monoclinic ScAl₃O₆ (Cm, monoclinic) was studied in r²SCAN (remark: doubtful), where its electron effective mass equals 1.70 m_e.
Within WC, rhombohedral MgPbS₂ (R3m, rhombohedral) is found to have an electron effective mass of 0.53 m_e.
Within GGA-PBE, trigonal SnPtS₄ (P3m1, trigonal) is found to have an electron effective mass of 0.55 m_e.
Mg4Al6O12S (I-43m) was studied in PW91, where its electron effective mass equals 0.39 m_e.
Within GGA-PBE, wurtzite CdTe (P63mc) (+3% biaxial strain in the (0001) plane, other dimensions held) is found to have an electron effective mass of 0.04 m_e. As measured, unstrained CdTe (zincblende, F-43m) has an electron mass of 0.1 m_e.
Within AM05, SnPbO3 (Amm2) is found to have an electron effective mass of 0.26 m_e.
SiGe (R3m) was studied in GFN1-xTB (tight binding) (remark: doubtful: the gap is so narrow that the bands may be inverted), where its electron effective mass equals 0.31 m_e.
La2YLuO6 (P3m1) (+1% uniaxial strain along [0001], other dimensions held) was studied in AM05, where its electron effective mass equals 1.03 m_e.
rhombohedral CdPtBr₆ (R3̄m, rhombohedral) was studied in PBE+D3(BJ) (remark: doubtful), where its electron effective mass equals 0.27 m_e.
monoclinic Ga₇AlN₈ (Cm, monoclinic) (-1.5% [010] uniaxial strain, lateral dimensions fixed) was studied in GGA-PBE, where its electron effective mass equals 0.19 m_e.
Within LDA, Sr2BiNbO6 (Pmm2) is found to have an electron effective mass of 1.61 m_e.
Within vdW-DF-cx, rhombohedral InGaSe₂ (R3m, rhombohedral) is found to have an electron effective mass of 0.07 m_e.
Within r²SCAN, rhombohedral Lu₄Ti₃O₁₂ (R3̄, rhombohedral) (-3% (0001) biaxial strain, out-of-plane dimension fixed) (remark: doubtful) is found to have an electron effective mass of 1.62 m_e.
Within GGA-PBE, orthorhombic Na₅LiS₆ (Amm2, orthorhombic) is found to have an electron effective mass of 0.38 m_e.
monoclinic InGaAl₂N₄ (Pm, monoclinic) (+2% (001) biaxial strain, out-of-plane dimension fixed) was studied in WC, where its electron effective mass equals 0.18 m_e.
Ge4TiSnO8 (P2/m) was studied in GGA-PBE (remark: doubtful), where its electron effective mass equals 1.20 m_e.
orthorhombic Cs₂PbO₃ (Cmc2₁, orthorhombic) (external pressure of 1 GPa) was studied in TPSS, where its electron effective mass equals 0.49 m_e.
Within GGA-PBEsol, In2Ge2O7 (Fd-3m) (+2.4% biaxial strain in the (001) plane) is found to have an electron effective mass of 0.16 m_e.
orthorhombic BaSrZr₂O₆ (Pmm2, orthorhombic) was studied in GGA-PBE, where its electron effective mass equals 0.55 m_e.
Mg2ZrSiO6 (Pmm2) was studied in LDA, where its electron effective mass equals 0.41 m_e.
Within GGA-PBE, tetragonal Ga₄NP₃ (P4̄m2, tetragonal) (shear strain of +2.25% between the [100] and [001] directions) is found to have an electron effective mass of 0.08 m_e.
Within r²SCAN, trigonal Ga₄Te₃Se (P3m1, trigonal) (uniaxially strained by +3% along [0001]) is found to have an electron effective mass of 0.17 m_e.
ScInGa2O6 (Cm) (+3% biaxial strain in the (001) plane, other dimensions held) was studied in GGA-PBEsol, where its electron effective mass equals 0.29 m_e.
Within LDA, orthorhombic GaAl₅As₆ (Pmm2, orthorhombic) (+2% [010] uniaxial strain, lateral dimensions fixed) is found to have an electron effective mass of 0.16 m_e.